crystal; symmetry; case; method; static ε_r
Mg2CdZnO4; I-42m; +0.8% biaxial strain in the (001) plane; r2SCAN meta-GGA; 7
LaSc5O9; Cm, #8; -; r2SCAN meta-GGA; 23